BeZnSn2As4 in I-4 | r2SCAN | density: 5.35 g/cm³ | energy above competing phases: 5 meV/atom | cohesive energy: 3.16 eV/atom
2H-TaSe2 in P63/mmc | r2SCAN | density: 8.01 g/cm³; vs lab value: density 8.66 g/cm³ (2H)
Ti7TeO16 in P1 | r2SCAN | density: 4.20 g/cm³ | cohesive energy: 6.34 eV/atom
Sr7Sn10As12 in C2/m | r²SCAN+rVV10 | density: 5.52 g/cm³ | energy above competing phases: 6 meV/atom | cohesive energy: 3.68 eV/atom | states at Fermi level: 0.05 per eV per atom
Ba4MgZnTe2O12 in R-3m | r²SCAN+rVV10 | density: 6.76 g/cm³ | energy above competing phases: 0 meV/atom | cohesive energy: 5.03 eV/atom
Sc4Se5 in I4/m | r2SCAN | density: 4.79 g/cm³ | energy above competing phases: 15 meV/atom | cohesive energy: 5.13 eV/atom | states at Fermi level: 0.43 per eV per atom
Li2TeS3 in P21/c | r2SCAN | density: 3.18 g/cm³ | energy above competing phases: -44 meV/atom | cohesive energy: 3.17 eV/atom
LiTiSi in P63/mmc | r2SCAN | density: 3.11 g/cm³ | energy above competing phases: 176 meV/atom | cohesive energy: 4.04 eV/atom | states at Fermi level: 0.44 per eV per atom